DFT results

c-In₂O₃, Sn substitutional on In paired with a C substitutional on O by PBE0 (remark: C_O–Sn_In(+5) may not be converged; the host may rearrange around C_O(+4)) -> binding energy (positive if they attract) (C_O(+4) + Sn_In(+1) → C_O–Sn_In(+5)) -0.77 eV